Calculated properties

Compound, Space group, Functional, Absorption of a small sphere in water (400 to 700 nm) [μm²/μm³], Absorption of a small sphere in water (700 to 1350 nm) [μm²/μm³]
BaYAu2, P4/mmm, DFT (r2SCAN), 25, 9.4
tetragonal intermetallic TiZn2In, P4/mmm, DFT (r2SCAN), 14, 6.1
trigonal intermetallic MgAg2ZnAl, P3m1, DFT (r2SCAN), 12, 9.1
monoclinic intermetallic Ta4Ru5Rh, C2/m, DFT (r2SCAN), 6.5, 3.0
tetragonal intermetallic TaPd6Cu, P4/mmm, DFT (r2SCAN), 9.9, 3.3
tetragonal intermetallic Rh5PdAl4, P4/mmm, DFT (r2SCAN), 18, 5.2
orthorhombic intermetallic Pd4Ga, Fdd2, DFT (r2SCAN), 17, 4.6
Y2Ir4Ge3Si, P-4m2, DFT (r2SCAN), 18, 6.2
Mg3PtAg2, P4/mmm, DFT (r2SCAN), 18, 2.1
tetragonal intermetallic SrNiRhGa2, I-4m2, DFT (r2SCAN), 22, 6.2
Sr2MgZn3Al4, P-4m2, DFT (r2SCAN), 15, 7.4
orthorhombic intermetallic Ba2CaPt2, Immm, DFT (r2SCAN), 20, 9.2
orthorhombic yttrium nickel germanide Y3Ni4Ge4, Immm, DFT (r2SCAN), 23, 7.8
orthorhombic intermetallic NbZnAl, Amm2, DFT (r2SCAN), 13, 4.2
tetragonal intermetallic Ru4Zn3, I4/mmm, DFT (r2SCAN), 6.5, 2.7
orthorhombic intermetallic Ca2ScZn3, Cmmm, DFT (r2SCAN), 24, 7.7